First-principles data

Q: What does HSE06 give for an O vacancy–F complex near the amorphous Al2O3/bixbyite In2O3(001) interface (in the amorphous Al2O3, 0.1 Å away from interface 1) (remark: one site in one model; a nearby site is lower; a lower state of another sort isn't counted; a lower structure may be missing; not checked against measurements)?
A: The binding energy (positive if bound) relative to interstitial F 5.2 Å into the amorphous Al2O3 (Fermi level at the VBM of bixbyite In2O3) is 0.40 eV, the binding energy (positive if bound) relative to interstitial F 5.2 Å into the amorphous Al2O3 (Fermi level at mid-gap of bixbyite In2O3) is 1.75 eV and the binding energy (positive if bound) relative to interstitial F 5.2 Å into the amorphous Al2O3 (Fermi level at the CBM of bixbyite In2O3) is 1.75 eV.